DFT results

At the SCAN+rVV10 level, the TiAu<sub>3</sub>Zn<sub>2</sub>(110) surface (P4/mmm, No. 123) (thickness t = 10.8 Å) shows a calculated band-gap energy of 0.0 eV.
According to GGA-PBEsol, a neutral Ni vacancy (site 2 of 5) in TaMnNi14 (P4/mmm) (32-atom cell) has a N(E) within ~0.4 eV of E<sub>F</sub> of 1.338 states/eV per atom, a degree of spin polarisation around E<sub>F</sub> of -26.64 %, a net spin magnetization integrated over the cell of 14.75 Bohr magnetons and a maximum site-projected spin moment of 2.937 Bohr magnetons.
At the SevenNet-0 (machine-learned potential) level, the point defect Va<sub>Cr</sub><sup>×</sup> (next to 8 Cr) in WCr<sub>3</sub> (P4/mmm, No. 123) (32-site supercell, μ_W at the W-rich limit) shows a formation enthalpy of 2.2 eV.
According to HSE06+D3(BJ), a two-dimensional crystal of SrThBr<sub>6</sub> (Pmma, No. 51) (2 layers thick) has an electron affinity χ of 3.6 eV.